Calculated properties

We ran harmonic transition-state theory on rev-vdW-DF2 on the reaction SiH2I2* → SiH2I* + I* on Si-terminated CoSi2(111) precovered with 3.6 CO per nm² (1.12 nm² cell) (remark: this method missed its lab check on clean surfaces' barriers) and found that its log10 of the forward rate constant in s⁻¹ (200 °C) is 8.2, its log10 of the forward rate constant in s⁻¹ (300 °C) is 8.9, its log10 of the forward rate constant in s⁻¹ (400 °C) is 9.4 and its log10 of the backward rate constant in s⁻¹ (300 °C, per site at unit coverages) is 2.8. We ran r²SCAN (VASP) on Ga substituting for Al at the (111) coherent twin boundary in scandium trialuminide (Al3Sc) (Pm-3m) (a mirror twin) and found that its relaxation volume (far from the fault) is -0.2 Å³. When a Zn atom (bonded to 5 O; 2.51 Å from the defect) at interstitial H (charge +1; as a hydroxyl; nearest metals Zn at 2.5 Å, Zn at 2.5 Å, In at 2.7 Å, In at 2.7 Å and In at 2.8 Å) in amorphous indium-zinc oxide (5:1 In:Zn) is calculated with r2SCAN meta-GGA (remark: such values missed their lab check; a learned potential made the glass), the quadrupole coupling C_Q of ⁶⁷Zn is -16.9 MHz and the field-gradient asymmetry η is 0.57. When an Al vacancy near the interface of pseudomorphic Al0.25Ga0.75N on GaN(0001) (1.6 Å into the Al0.25Ga0.75N from interface 1, the Ga face, (0001), of GaN against Al0.25Ga0.75N, at a site bonded to 4 N) is calculated with HSE06 hybrid DFT (remark: one site in one model; this method missed its lab check), the isotropic N-14 hyperfine coupling of the atom with the most spin (charge state -1) is 18.6 MHz.